Calculated properties

## C$_6$HBr$_2$N$_3$O$_6$ (C2), at 1.5 GPa
r²SCAN+D3(BJ) results
distance from C to its farthest first-shell neighbor: 1.474 Å
ΔV/V: -8.145 %